Simulation summary

| crystal | symmetry | system | theory | result |
|---|---|---|---|---|
| YCu₇O₁₂ | Im-3, #204 | - | r2SCAN and PBEsol+U | strongest infrared line 559 cm-1; strongest infrared line's intensity 10511 km/mol; total infrared intensity 13428 km/mol; highest polar longitudinal frequency 632 cm-1 |
| Li₃As (lithium arsenide) | P6₃/mmc, #194 | - | HSE06 + SOC | undoped conductivity over relaxation time (a, 600 K) 0.00013 ×10¹⁸ per Ω m s; undoped conductivity over relaxation time (a, 900 K) 0.0080 ×10¹⁸ per Ω m s; undoped conductivity over relaxation time (c, 600 K) 0.00013 ×10¹⁸ per Ω m s; undoped conductivity over relaxation time (c, 900 K) 0.0084 ×10¹⁸ per Ω m s |
| BaGa₂O₄ (barium gallate) | Cc, #9 | at T = 300 K | DFT-r2SCAN | lattice thermal conductivity within one 100 nm grain (a) 1.9 W/(m K); lattice thermal conductivity within one 100 nm grain (b) 1.3 W/(m K); lattice thermal conductivity within one 100 nm grain (c) 2.1 W/(m K) |
| LiIrSn₄ | I4/mcm, #140 | electron transport | HSE06 + SOC | Seebeck coefficient at 900 K (doping 1e+18 per cm³) -14 μV/K; Seebeck coefficient at 900 K (doping 1e+19 per cm³) -15 μV/K; Seebeck coefficient at 900 K (doping 1e+20 per cm³) -18 μV/K; Seebeck coefficient at 900 K (doping 1e+21 per cm³) -34 μV/K |